DFT results

## Mo<sub>2</sub>GaC (0001) [P6<sub>3</sub>/mmc]/K<sub>2</sub>S (111) [Fm-3m] stack
r2SCAN+rVV10 with HSE06 band edges results
remark: this method failed a lab check: a barrier's change between two metals on one substrate
electron Schottky barrier: 0.247 eV
hole Schottky barrier: 3.11 eV

## Cu(111) on KTaO3(110) (cubic perovskite structure)
r2SCAN+rVV10 with HSE06 band edges results
electron Schottky barrier: -0.344 eV

## CsS (011) [Immm] on top of GaAs (110) [F-43m]
r2SCAN+rVV10 with HSE06 band edges results
valence band offset ΔE<sub>v</sub> (positive if lower in GaAs): -0.271 eV
conduction band offset ΔE<sub>c</sub> (positive if lower in GaAs): 1.13 eV

## Fm-3m Ag(100) on I4/m Ti4O5(001)
r2SCAN+rVV10 results
interface separation energy: 1.37 J/m2
shortest interfacial contact distance: 2.58 Å
work function difference (Ag minus Ti<sub>4</sub>O<sub>5</sub>): 2.20 eV

## Fm-3m BaO(100) on Fm-3m K2Se(110), fit 2
r2SCAN+rVV10 results
interface separation energy: 0.364 J/m2
shortest interfacial contact distance: 2.87 Å
interfacial dipole energy: -0.514 eV

## Ga<sub>0.875</sub>In<sub>0.125</sub>N/Al<sub>0.6875</sub>In<sub>0.3125</sub>N on GaN(10−10)
HSE06 with spin–orbit coupling results
conduction band offset ΔE<sub>c</sub> (positive if lower in Ga0.875In0.125N): 0.145 eV
computed E<sub>g</sub>(Ga0.875In0.125N): 2.77 eV
computed E<sub>g</sub>(Al0.6875In0.3125N): 3.02 eV

## Ga<sub>2</sub>AsP (112) [P-4m2] [zincblende (110)] on top of Si<sub>3</sub>Ge (112) [P-4m2] [diamond structure (110)]
r2SCAN+rVV10 with HSE06 band edges results
valence band offset ΔE<sub>v</sub> (positive if lower in Si<sub>3</sub>Ge): -0.293 eV
conduction band offset ΔE<sub>c</sub> (positive if lower in Si<sub>3</sub>Ge): 0.642 eV

## Pt (111) [Fm-3m] on top of Sc<sub>2</sub>Si<sub>2</sub>O<sub>7</sub> (110) [C2/m]
r2SCAN+rVV10 results
remark: this method failed a lab check: work of separation
interface separation energy: 0.921 J/m2

## 1L TiS<sub>3</sub> on a TaN (110) electrode
r2SCAN+rVV10 results
remark: the sheet didn't stay whole
rigid work of separation: 4.53 J/m2
sheet-to-surface distance: 2.27 Å
WF of the contact: 4.46 eV
sheet-induced vacuum level shift: 0.400 eV

## Al (100) [Fm-3m]/SrZrO<sub>3</sub> (100) [Pm-3m] stack, lattice match 3
r2SCAN+rVV10 with HSE06 band edges results
remark: this method failed a lab check: a barrier's change between two metals on one substrate
electron Schottky barrier: 0.177 eV
hole Schottky barrier: 4.67 eV

## Co<sub>2</sub>Si (001) [Pnma]/InSe (0001) [R3m] stack
r2SCAN+rVV10 with HSE06 band edges results
remark: this method failed a lab check: a barrier's change between two metals on one substrate
electron Schottky barrier: 0.577 eV
hole Schottky barrier: 0.547 eV

## BaAg<sub>5</sub> (11-21) [P6/mmm]/HfSe<sub>3</sub> (10-1) [P2<sub>1</sub>/m] stack
r2SCAN+rVV10 with HSE06 band edges results
remark: this method failed a lab check: a barrier's change between two metals on one substrate
electron Schottky barrier: 0.828 eV
hole Schottky barrier: -0.00138 eV

## Ga<sub>0.875</sub>Al<sub>0.125</sub>P/Ga<sub>0.5</sub>Al<sub>0.5</sub>P on GaP(001)
HSE06 with spin–orbit coupling results
conduction band offset ΔE<sub>c</sub> (positive if lower in Ga0.875Al0.125P): -0.238 eV
valence band offset ΔE<sub>v</sub> (positive if lower in Ga0.5Al0.5P): 0.220 eV
computed E<sub>g</sub>(Ga0.875Al0.125P): 2.23 eV
computed E<sub>g</sub>(Ga0.5Al0.5P): 2.21 eV

## HfS2 on MoSi2N4
r2SCAN+rVV10 results
binding energy E<sub>b</sub>: 16.8 meV/Å^2
separation between the two sheets: 3.30 Å
interface dipole potential step: 0.102 eV

## vertical WSSe/PtTeSe heterostructure of monolayers
r2SCAN+rVV10 results
binding energy E<sub>b</sub>: 16.2 meV/Å^2
separation between the two sheets: 3.49 Å
interface dipole potential step: -0.143 eV

## Pt<sub>3</sub>Si (10-1) [C2/m]/BaB<sub>2</sub>Se<sub>6</sub> (001) [Cmce] stack
r2SCAN+rVV10 with HSE06 band edges results
remark: this method failed a lab check: a barrier's change between two metals on one substrate
electron Schottky barrier: 1.44 eV
hole Schottky barrier: 1.15 eV

## 1L ZrSe<sub>2</sub> on a Ru (10-10) electrode
r2SCAN+rVV10 with HSE06 band edges results
remark: the sheet didn't stay whole; this method failed a lab check: a barrier's change between two contacts, against spectra
electron Schottky barrier: 0.465 eV
hole Schottky barrier: 0.577 eV

## Al(100) grown on K2PtCl4(111)
r2SCAN+rVV10 results
shortest interfacial contact distance: 2.29 Å
interfacial dipole energy: 0.348 eV

## InGaP<sub>2</sub> (100) [P-4m2] [zincblende (110)] on top of InGaO<sub>3</sub> (11-20) [P6<sub>3</sub>/mmc]
r2SCAN+rVV10 results
interface separation energy: 1.16 J/m2
shortest interfacial contact distance: 2.05 Å
interfacial dipole energy: 0.773 eV

## C (0001) [P6<sub>3</sub>/mmc] on top of Ge<sub>2</sub>Sb<sub>2</sub>Te<sub>5</sub> (0001) [P-3m1]
r2SCAN+rVV10 results
remark: this method failed a lab check: work of separation
interface separation energy: 0.307 J/m2

## P-62m Yb3Si5(10-10) on Im-3m W(110)
r2SCAN+rVV10 results
interface separation energy: 4.01 J/m2
shortest interfacial contact distance: 2.43 Å
work function difference (Yb<sub>3</sub>Si<sub>5</sub> minus W): -0.824 eV

## RbErS<sub>2</sub> (10-14) [R-3m] on top of Ba<sub>3</sub>As<sub>2</sub>O<sub>8</sub> (01-12) [R-3m]
r2SCAN+rVV10 with HSE06 band edges results
remark: 4f levels left out
valence band offset ΔE<sub>v</sub> (positive if lower in Ba<sub>3</sub>As<sub>2</sub>O<sub>8</sub>): 2.41 eV
conduction band offset ΔE<sub>c</sub> (positive if lower in Ba<sub>3</sub>As<sub>2</sub>O<sub>8</sub>): -0.696 eV

## Cmmm BiTi8O7(010) on Fm-3m Al(100)
r2SCAN+rVV10 results
interface separation energy: 1.51 J/m2
shortest interfacial contact distance: 2.54 Å
work function difference (BiTi<sub>8</sub>O<sub>7</sub> minus Al): -1.13 eV

## monolayer ZrS3 on Mg(10-10)
r2SCAN+rVV10 with HSE06 band edges results
remark: the sheet didn't stay whole; this method failed a lab check: a barrier's change between two contacts, against spectra
electron Schottky barrier: 0.164 eV
hole Schottky barrier: 1.86 eV

## MoTe<sub>2</sub> (0001) [P6<sub>3</sub>/mmc] on top of SiC (110) [F-43m], lattice match 3
r2SCAN+rVV10 with HSE06 band edges results
valence band offset ΔE<sub>v</sub> (positive if lower in SiC): 0.901 eV
conduction band offset ΔE<sub>c</sub> (positive if lower in SiC): -0.114 eV

## Ba<sub>2</sub>HfO<sub>4</sub> (I4/mmm)
r2SCAN results
volume: 17 Å³ per atom

## HgCd2O3 (C2/m)
HSE06 results
computed energy gap: 1.4 eV

## P63/mmc Li3As(0001) on Fm-3m Tl2PtCl6(111)
r2SCAN+rVV10 with HSE06 band edges results
valence band offset ΔE<sub>v</sub> (positive if lower in Tl<sub>2</sub>PtCl<sub>6</sub>): 1.63 eV
conduction band offset ΔE<sub>c</sub> (positive if lower in Tl<sub>2</sub>PtCl<sub>6</sub>): 0.153 eV

## PbS (100) [Fm-3m] on top of BaSnO<sub>3</sub> (100) [Pm-3m]
r2SCAN+rVV10 with HSE06 band edges results
valence band offset ΔE<sub>v</sub> (positive if lower in BaSnO<sub>3</sub>): 2.48 eV
conduction band offset ΔE<sub>c</sub> (positive if lower in BaSnO<sub>3</sub>): 0.338 eV

## vertical Bi<sub>2</sub>Te<sub>2</sub>Se/MoO<sub>3</sub> heterostructure of monolayers
r2SCAN+rVV10 results
remark: unreliable, as it has next to no gap
binding energy E<sub>b</sub>: 11.9 meV/Å^2
separation between the two sheets: 3.13 Å

## Sc (0001)/KBr (001) stack
r2SCAN+rVV10 results
remark: this method failed a lab check: a work of adhesion's change between two substrates
work of interfacial separation per unit area: 0.380 J/m2
work of adhesion W<sub>ad</sub> (at most 2γ_metal): 0.384 J/m2
equilibrium wetting angle θ<sub>eq</sub>: 138 °

## interface between CoSr and a-Al<sub>2</sub>O<sub>3</sub>
r2SCAN with HSE06 band edges results
remark: a learned potential made the glass; doubtful
hole Schottky barrier: 5.11 eV